Within r²SCAN+D3(BJ)-ATM, chalcopyrite CuGaSe₂ (ε_[100] = -0.8%, uniaxial) is found to have an energy relative to the unstrained cell of 0.238 meV/atom and a uniaxial stress, positive in tension of -0.439 GPa. Within MACE-MPA-0 (machine-learned potential), V₅Fe [P4/mmm] (at the lattice parameters of Ta₅Fe) (remark: without LO-TO splitting) is found to have a top optical phonon of 137 cm-1. TiS [P-6m2] was studied in GFN1-xTB (tight binding), where its density of states within about 0.2 eV of the Fermi level equals 2.121 states/eV per atom and its mean Fermi velocity equals 0.600 10⁵ m/s. Within PBEsol, PdAuIn [Imma] is found to have a bulk modulus of 112 GPa. Within r²SCAN+D3(BJ), Pt₄SSe₇ [P3m1] is found to have a density of states within about 0.4 eV of the Fermi level of 0.186 states/eV per atom. MgLu₃N [Pm3̄m] was studied in PBEsol, where its lowest optical phonon at the zone centre (negative if imaginary) equals 89.97 cm⁻¹. ZrAuGa₂ [P4/mmm] was studied in PBEsol (remark: without LO-TO splitting), where its top optical phonon equals 226 cm-1. CsCl-type CoSi [Pm-3m] (-2.25% biaxial strain in the (001) plane) was studied in LDA, where its net moment equals 0.16 μB/atom. Within rVV10, NiAl₂S₄ [C2/m] is found to have a hole mass (harmonic mean over directions) of 1.062 m_e, a shear modulus (Hill average) of 23.99 GPa, a Young's modulus (Hill average) of 61.26 GPa, a highest zone-centre vibration of the computed cell of 545.0 cm⁻¹, a largest spin moment on one atom of 1.256 μB and a Poisson's ratio (Hill average) of 0.277. Within SG4, Sn₃Pb₅ [P4̄3m] is found to have a calculated band gap of 0.00 eV. LaGaCO [R3̄m] was studied in SevenNet-l3i5+D3(BJ) (machine-learned potential), where its bulk modulus equals 134 GPa. MnOsAl [P4/nmm] (ε_[100] = +2%, uniaxial) was studied in optB88-vdW, where its density of states within about 0.2 eV of the Fermi level equals 0.891 states/eV per atom. Within HSE06, 15R-SiC (under biaxial strain of +1.6% in the (112̄0) plane) is found to have a lowest optical phonon at the zone centre (negative if imaginary) of 167.7 cm⁻¹. Within rMS-RPBEl, Nb₂MnRu [Fm3̄m] is found to have an energy of formation of -0.18 eV/atom. RuGaGe [F4̄3m] was studied in vdW-DF3-opt2, where its density of states within about 0.2 eV of the Fermi level equals 0.602 states/eV per atom and its mean Fermi velocity equals 6.623 10⁵ m/s. ScInAl₂N₄ [C2/m] (under biaxial strain of -1% in the (001) plane) was studied in r2SCAN, where its longest distance from Al to its first shell of neighbours equals 2.103 Å and its strain normal to the (001) plane equals 0.744 %.